Simulation summary

hexagonal magnesium zirconium arsenide (MgZrAs2) (P6_3mc), face: (1 0 0), rich: Mg by r²SCAN -> (100) surface energy γ for the lowest-energy termination at the magnesium-rich limit 0.83 J/m²